intermetallic PuAl4 (space group Imma)
functional: GGA-PBEsol
remark: not the ground state
enthalpy of formation: -0.3 eV atom⁻¹
experiment: formation enthalpy -181 kJ/mol

Hf4Ta4GaSi3 (hafnium tantalum gallium silicide) (space group P2)
functional: HISS
calculated E_gap: 0.0 eV

S9SeTa2W3 (space group R3m), V_S (q = 0) (site 7 of 9), 45-atom cell, from the pure elements
functional: rVV10
ΔE_f: 3.0 eV

C2SbSiTi4 (space group P-6m2), Si_C (q = 0), 32-atom cell
functional: BEEF-vdW
near-Fermi-level density of states (DOS, window half-width ≈ 0.4 eV): 0.530 states/eV per atom

intermetallic Sr2PdZn3Ga4 (space group C222), In_Zn (5-fold site), 1 in 9
functional: GGA-PBEsol
a: 6.211 Å
lattice constant b: 6.206 Å
c lattice constant: 10.43 Å
average bond length at the dopant site (5 nearest neighbors): 2.761 Å
change in average atomic volume: 1.846 %

intermetallic Sr2MgAu4In3 (space group C222)
functional: HSE06 hybrid DFT
near-Fermi-level density of states (DOS, window half-width ≈ 0.4 eV): 0.429 states/eV per atom

HfMg3MnN6Ti (space group C2)
functional: r2SCAN meta-GGA
direction-averaged hole mass m_h (harmonic mean): 0.516 m₀
polycrystalline shear modulus in the Voigt-Reuss-Hill approximation: 156.7 GPa
E_Hill: 376.2 GPa
largest atomic spin magnetic moment: 2.926 Bohr magnetons
E_mix (ref. Mg3HfTi2N6 and Mg3HfMn2N6, both C2/m): 7.744 meV atom⁻¹
isotropic Poisson ratio (VRH): 0.200

LaO2 (lanthanum oxide) (space group C2/m), (010) face, 6.1 Å film
functional: DFT-LDA
electron affinity χ: 1.5 eV

intermetallic RbIn4 (space group I4/mmm), In_Rb (q = 0), 25-atom cell
functional: GGA-PBEsol
near-Fermi-level density of states (DOS, window half-width ≈ 0.4 eV): 0.371 states/eV per atom

intermetallic PtPd3 (space group P-6m2), Au_Pt, 11.1% Au
functional: r²SCAN+SOC
near-Fermi-level density of states (DOS, window half-width ≈ 0.4 eV): 1.595 states/eV per atom

PSSb2Sc4 (space group P2/m), Sb_S (q = 0), 32-atom cell, from the pure elements
functional: r2SCAN meta-GGA
ΔE_f: 2.3 eV

LaNPRh (space group P4/nmm)
functional: PET-MAD-S 1.6 (machine-learned potential)
polycrystalline shear modulus in the Voigt-Reuss-Hill approximation: 75.97 GPa
E_Hill: 194.3 GPa
C11: 218.3 GPa
C12: 94.39 GPa
C13: 101.6 GPa
C33: 303.1 GPa